Computed values

- hexagonal In3PtSc8 (P6_3mc): r2SCAN number of electrons in occupied 3d states per Sc atom 1.8, Sc 3d-band center vs. E_F (occupied states) -1.61 eV, number of electrons in occupied 5d states per Pt atom 8.8, Pt 5d-band center vs. E_F (occupied states) -4.08 eV, number of electrons in occupied 5s states per In atom 1.3, In 5s-band center vs. E_F (occupied states) -6.10 eV
- Y3RhPt2Ga2Sn (Amm2): r2SCAN NN Rh–Ga separation 2.63 angstrom, NN Rh–Sn separation 2.72 angstrom, NN Pt–Ga separation 2.79 angstrom, NN Y–Rh separation 2.85 angstrom, NN Y–Pt separation 2.89 angstrom
- tetragonal Al4Ga2LaPd (P4/mmm): r2SCAN bulk modulus 96 GPa
- orthorhombic Ni3Pt2Rh3 (Pmmm): r2SCAN Bader volume averaged over Ni sites 10.2 Å³, Bader volume averaged over Rh sites 14.0 Å³, Bader volume averaged over Pt sites 16.4 Å³
- C19H16O (Cc): r²SCAN+rVV10 shifted to the HSE06 gap long-wavelength refractive index 1.86, high-frequency dielectric constant 3.47, 589 nm refractive index 1.97, long-wavelength refractive-index anisotropy 0.369, optical birefringence at 589 nm 0.487, Abbe value 8.2
- monoclinic CuF4K (P2_1/c): r2SCAN m_e* along b 1.8 m0, electron m* at 4° relative to the c axis 7.6 m0, effective mass of electrons at an angle of 4° to the normal of the (100) plane 23 m0
- orthorhombic PdRhTe (Pnma): r2SCAN EFG tensor eigenvalue V_zz for Pd 1.22 ×10²¹ V/m², asymmetry parameter of the electric field gradient at Pd 0.90, unsigned quadrupole coupling constant (QCC) of Pd 19.5 MHz, highest Pd NQR frequency 5.23 MHz, EFG tensor eigenvalue V_zz for Rh -2.65 ×10²¹ V/m², asymmetry parameter of the electric field gradient at Rh 0.47
- orthorhombic TaW2 (Fmmm): r2SCAN unscreened free-electron (Drude) plasma energy 7.07 eV, lowest bare plasma energy over all polarisations 6.83 eV, −Re(ε)/Im(ε) at a wavelength of 633 nm 0.14, solar absorptance α_s (opaque) 36 %, light transmittance τ_v of a 10 nm layer 21 %, bandwidth of hyperbolic dispersion 0.00 eV